Formula  Symmetry  System  Method  Remark  Result
Y3Rh9Sn3Si2  P-62m  neutral Si vacancy, 34-atom cell  r2SCAN+D3(BJ)  -  N(E) within ~0.4 eV of EF 0.374 states/eV per atom
Nb2PtAl3  P63/mmc  -  PBEsol  -  theoretical band gap 0.0 eV
PtS2Cl2  #12  -  HSE06+D3  -  theoretical smallest direct gap 1.405 eV
V2ZnN(10-10)  #194  9.9 Å film  PBEsol  -  E_vac − EF 4.1 eV
Sb2OS2(110)  #36  7.4 Å film  PBEsol  -  surface formation energy 0.3 J/m²
Fe2Ir  Cmcm  (001) surface, 10.1 Å film  PBEsol  not the ground state; doubtful  average nearest-neighbor distance 2.499 Å; separation of the film's two opposite outermost atomic planes 8.131 Å; shortest interatomic distance 2.491 Å
Li2AgAsS4(100)  #121  13.9 Å film  r2SCAN  -  surface formation energy 0.5 J/m²
Ag4SnBi  #216  Sb substituting for Bi (SbBi), 1 in 4  HSE06  -  ΔE_sub 0.2 eV